Calculated properties

Within r2SCAN, K2LiVO4 (C2/m) is found to have a static ε_r of 7.7.
PbSb2Te4 (P-3m1) was studied in r²SCAN+rVV10, where its cell volume per atom equals 35.5 Å³ per atom.